DFT results

gas-phase ion-pair formation e⁻ + SnH(OMe)2 → SnH(OMe)⁻ + OCH3⁺ (rearranged) + e⁻ / ωB97M-V//ωB97X-D3(BJ) (remark: not checked against measurements) / thermodynamic energy threshold E_thr at 0 K: 7.99 eV
gas-phase ion-pair formation e⁻ + AlMe3(NCMe) → AlMe3⁻ + MeCN⁺ + e⁻, NCMe: acetonitrile / ωB97M-V//ωB97X-D3(BJ) (remark: not checked against measurements) / thermodynamic energy threshold E_thr at 0 K: 12.76 eV
gas-phase ion-pair formation e⁻ + SnCl3(OEt) → SnCl2(OEt)⁺ + Cl⁻ + e⁻ / B2GP-PLYP-D3(BJ)//ωB97X-D3(BJ) (remark: not checked against measurements) / thermodynamic energy threshold E_thr at 0 K: 8.20 eV
the gas-phase ion-pair formation e⁻ + TiCl3(OH) → TiCl2(OH)⁺ + Cl⁻ + e⁻ / ωB97M-V//ωB97X-D3(BJ) (remark: not checked against measurements) / thermodynamic energy threshold E_thr at 0 K: 8.80 eV
the gas-phase dissociative ionization e⁻ + ZnCp2 → ZnCp + Cp⁺ + 2 e⁻ / ωB97M-V//ωB97X-D3(BJ) (remark: not checked against measurements) / thermodynamic energy threshold E_thr at 0 K: 10.82 eV
the gas-phase ion-pair formation e⁻ + TiCp(OMe)2 → TiCp(OMe)⁺ + OCH3⁻ + e⁻ / PBE0-D3(BJ)//ωB97X-D3(BJ) (remark: not checked against measurements) / thermodynamic energy threshold E_thr at 0 K: 8.80 eV
gas-phase EI fragmentation pathway BiH2 + e⁻ → BiH + H⁺ + 2e⁻ / PBE0-D3(BJ)//ωB97X-D3(BJ) (remark: not checked against measurements) / thermodynamic energy threshold E_thr at 0 K: 15.74 eV
gas-phase EI fragmentation pathway RhOF2 + e⁻ → RhOF + F⁺ + 2e⁻ / CCSD(T)//ωB97X-D3(BJ) (remark: not checked against measurements; some of this molecule's thresholds have a large triples correction) / thermodynamic energy threshold E_thr at 0 K: 20.79 eV
electron-induced ion-pair dissociation of gaseous Pt(CO)3(NH3) into NH3⁺ and Pt(CO)3⁻ / r²SCAN-D4//ωB97X-D3(BJ) (remark: not checked against measurements) / thermodynamic energy threshold E_thr at 0 K: 8.62 eV
dissociation of an isolated AsOF molecule into AsF and O⁻ upon capture of a free electron / CCSD(T)//ωB97X-D3(BJ) (remark: not checked against measurements) / thermodynamic energy threshold E_thr at 0 K: 4.18 eV
gas-phase dissociative ionization e⁻ + SnMe2(OMe)2 → SnMe2(OMe)⁺ + OCH3 + 2 e⁻ / ωB97M-V//ωB97X-D3(BJ) (remark: not checked against measurements) / thermodynamic energy threshold E_thr at 0 K: 9.95 eV
dissociation of an isolated S(O)H2 molecule into H2S and O⁻ upon capture of a free electron / r²SCAN-D4//ωB97X-D3(BJ) (remark: not checked against measurements) / thermodynamic energy threshold E_thr at 0 K: 1.42 eV
gas-phase EI fragmentation pathway CuHCl + e⁻ → CuH + Cl⁺ + 2e⁻ / ωB97M-V//ωB97X-D3(BJ) (remark: not checked against measurements; the double hybrid and the other functionals disagree) / thermodynamic energy threshold E_thr at 0 K: 15.49 eV
the gas-phase dissociative ionization e⁻ + MoF2Cl → MoF2⁺ + Cl + 2 e⁻ / r²SCAN-D4//ωB97X-D3(BJ) (remark: not checked against measurements) / thermodynamic energy threshold E_thr at 0 K: 13.10 eV
reaction HfOCl(g) + e⁻ → HfCl⁻(g) + O(g) / r²SCAN-D4//ωB97X-D3(BJ) (remark: not checked against measurements) / thermodynamic energy threshold E_thr at 0 K: 7.29 eV
ion-pair production in the gas phase (e + POCl → PCl⁺ + O⁻ + e) / CCSD(T)//ωB97X-D3(BJ) (remark: not checked against measurements) / thermodynamic energy threshold E_thr at 0 K: 14.28 eV
gas-phase dissociative electron attachment e⁻ + GaH(NMe2) → GaH + NMe2⁻ / B2GP-PLYP-D3(BJ)//ωB97X-D3(BJ) (remark: not checked against measurements) / thermodynamic energy threshold E_thr at 0 K: 1.28 eV
gas-phase dissociative electron attachment e⁻ + RhCp(C2Me2)(CO) → Rh(C2Me2)(CO)⁻ + Cp, C2Me2: 2-butyne / B2GP-PLYP-D3(BJ)//ωB97X-D3(BJ) (remark: not checked against measurements) / thermodynamic energy threshold E_thr at 0 K: 1.82 eV
dissociation of an isolated SnH3(CF3) molecule into SnH2(CF3) and H⁻ upon capture of a free electron / CCSD(T)//ωB97X-D3(BJ) (remark: not checked against measurements) / thermodynamic energy threshold E_thr at 0 K: 2.52 eV
gas-phase ion-pair formation e⁻ + PH2(NHtBu) → PH2⁻ + NHtBu⁺ (rearranged) + e⁻ / ωB97M-V//ωB97X-D3(BJ) (remark: not checked against measurements) / thermodynamic energy threshold E_thr at 0 K: 6.78 eV
gas-phase ion-pair formation e⁻ + SiH2(NHMe2) → SiH2⁻ + HNMe2⁺ + e⁻ / B2GP-PLYP-D3(BJ)//ωB97X-D3(BJ) (remark: not checked against measurements) / thermodynamic energy threshold E_thr at 0 K: 8.57 eV
reaction SiFClBr2(g) + e⁻ → SiFClBr⁻(g) + Br(g) / B2GP-PLYP-D3(BJ)//ωB97X-D3(BJ) (remark: not checked against measurements) / thermodynamic energy threshold E_thr at 0 K: 1.11 eV
gas-phase dissociative ionization e⁻ + PdCp(OH) → Pd(OH)⁺ + Cp + 2 e⁻ / PBE0-D3(BJ)//ωB97X-D3(BJ) (remark: not checked against measurements; a ground state's spin is unsure) / thermodynamic energy threshold E_thr at 0 K: 11.11 eV
gas-phase dissociative electron attachment e⁻ + As(iPr)Cl2 → As(iPr)Cl + Cl⁻ / CCSD(T)//ωB97X-D3(BJ) (remark: not checked against measurements) / thermodynamic energy threshold E_thr at 0 K: -0.21 eV
ion-pair production in the gas phase (e + SiH3O → SiH3⁺ + O⁻ + e), parent molecule: siloxy radical / PBE0-D3(BJ)//ωB97X-D3(BJ) (remark: not checked against measurements) / thermodynamic energy threshold E_thr at 0 K: 11.33 eV
ion-pair production in the gas phase (e + MoI5 → MoI4⁺ + I⁻ + e) / PBE0-D3(BJ)//ωB97X-D3(BJ) (remark: not checked against measurements) / thermodynamic energy threshold E_thr at 0 K: 5.69 eV
dissociative electron ionisation of an isolated GeHFCl2 molecule into GeHCl2⁺, atomic fluorine and 2 outgoing electrons / r²SCAN-D4//ωB97X-D3(BJ) (remark: not checked against measurements) / thermodynamic energy threshold E_thr at 0 K: 13.47 eV
the gas-phase dissociative electron attachment e⁻ + CH2=C=O → CH2C + O⁻, parent molecule: ketene / ωB97M-V//ωB97X-D3(BJ) (remark: not checked against measurements) / thermodynamic energy threshold E_thr at 0 K: 5.80 eV
dissociative electron ionisation of an isolated SiF2(OH) molecule into SiF(OH)⁺, atomic fluorine and 2 outgoing electrons / B2GP-PLYP-D3(BJ)//ωB97X-D3(BJ) (remark: not checked against measurements) / thermodynamic energy threshold E_thr at 0 K: 14.29 eV
gas-phase dissociative ionization e⁻ + SnMe(vinyl) → SnMe⁺ + C2H3 + 2 e⁻ / PBE0-D3(BJ)//ωB97X-D3(BJ) (remark: not checked against measurements) / thermodynamic energy threshold E_thr at 0 K: 9.49 eV
the gas-phase ion-pair formation e⁻ + WOF → WO⁺ + F⁻ + e⁻ / B2GP-PLYP-D3(BJ)//ωB97X-D3(BJ) (remark: not checked against measurements) / thermodynamic energy threshold E_thr at 0 K: 10.33 eV
reaction RhCl2(g) + e⁻ → RhCl⁻(g) + Cl(g) / B2GP-PLYP-D3(BJ)//ωB97X-D3(BJ) (remark: not checked against measurements) / thermodynamic energy threshold E_thr at 0 K: 1.58 eV